Computed values

adsorbed Si2H6 on Mo(110) with preadsorbed Cl at 5.3 atoms/nm², periodic surface cell of 1.12 square nanometres; RPBE//rev-vdW-DF2 (remark: the same calculation in rev-vdW-DF2 missed its lab check on clean surfaces; an adsorbate has partly split; it may split as it lands); E_ads (negative if bound): -1.25 eV
free pair of neutral yttrium and tungsten atoms, lowest-lying state found, measured from the free-atom dissociation limit; scalar-relativistic r2SCAN (remark: not checked against measurements; lacks spin-orbit coupling, which matters here); two-body interaction energy at 1.8 Å separation: 2.210 eV; two-body interaction energy at 2 Å separation: -0.889 eV; two-body interaction energy at 2.2 Å separation: -1.859 eV
Au (Fm-3m), free-standing 0.47 nm diameter [111] nanowire, 7 atoms per repeat; r²SCAN; fraction of bulk bonds broken in the ideal cut (bond cutoff 3.5 Å): 57 %; fraction of undercoordinated atoms in the ideal bulk-cut structure: 100 %
reaction TiCpCl* → Ti(Cp)* + Cl* on Si-terminated C49-TiSi2(021) (axes a < c < b); RPBE//rev-vdW-DF2 (remark: the surface itself rearranges; the saddle has no imaginary mode on a rigid slab; the barrier may be far too high, as the path may not begin at the reactant's lowest pose); energy barrier for the surface reaction from the adsorbed initial state: 0.49 eV
perovskite phase of SrHfO3, Pnma, relaxed to zero stress, pseudocubic a ≤ b ≤ c, monodomain, T = 0 K, strain held fixed; r2SCAN+rVV10 with PBEsol's Born charges and ε∞; ε_a(0): 28.1; ε_b(0): 27.2; ε_c(0): 27.2
gas-phase negative ion formation via e⁻ + WHCl3 → WHCl2 + Cl⁻; r2SCAN-D4//ωB97X-D3(BJ) (remark: not checked against measurements); thermochemical threshold E_th(0 K): 0.87 eV
wurtzite Ga0.75Sc0.25N with Gd on 2.08% of the cation sites, stress-free, one quasi-random Ga35Sc12GdN48 cell; r²SCAN (remark: not checked against measurements); thickness-extensional coupling factor squared, k_t²: 7.0 %
amorphous In-Zn oxide (In:Zn = 5:1), O atom (of a hydroxyl; neighbours In at 2.20 Å (which has 6 O), In at 2.23 Å (6 O), In at 2.29 Å (6 O); H at 0.995 Å; 1.0 Å from the defect) at interstitial H (charge +1; as a hydroxyl; nearest metals In at 2.6 Å, In at 2.7 Å, In at 2.7 Å, In at 2.8 Å and In at 3.0 Å); LAK on r2SCAN geometries (remark: such values missed their lab check; a learned potential made the glass); C_Q (e²qQ/h) of ¹⁷O: -4.55 MHz; EFG tensor asymmetry: 0.53